Computed values

With rev-vdW-DF2//r2SCAN+rVV10, we obtain for the reaction Y-O-H* + HfCl4 → Y-O-HfCl3* + HCl (next cycle's ligand exchange; following O-H* + YCp3 → O-Y(C5H5)2* + CpH and then O-Y(C5H5)2* + H2O → O-Y(C5H5)(OH)* + CpH and then O-Y(C5H5)(OH)* + H2O → O-Y(OH)2* + CpH; the grafted Y is bonded to three O and one OH of the surface) on α-cristobalite SiO₂(101) with 4.9 single Si-OH groups per nm² (periodic surface cell, 1.63 nm²) (remark: r2SCAN+rVV10 missed its lab check on barriers; a surface group had already gained or lost an atom, unlike in the equation; no saddle was found; the starting fragment isn't quite the equation's) an activation energy from the adsorbed state of 1.72 eV.